Simulation summary

## free-standing slab model of the (100) surface of polar orthorhombic Pmn2_1 HfO2 containing 5 cation layers, clean slab, indexed to a 3.4 × 5.1 × 3.8 Å bulk cell
r²SCAN+rVV10 results
remark: not checked against measurements
surface stress along the cell's 5.13 Å edge (positive if tensile): 0.31 N/m
surface stress perpendicular to the cell's 5.13 Å edge (positive if tensile): 3.57 N/m
magnitude of the shear surface stress along the cell's 5.13 Å edge: 1.66 N/m

## freestanding (011)-oriented monoclinic ZrO2 (P21/c) thin film with a thickness of 16 cation layers, pristine surface
r²SCAN+rVV10 results
remark: not checked against measurements
surface stress along the cell's 5.13 Å edge (positive if tensile): -1.33 N/m
surface stress perpendicular to the cell's 5.13 Å edge (positive if tensile): 2.07 N/m
magnitude of the shear surface stress along the cell's 5.13 Å edge: 0.20 N/m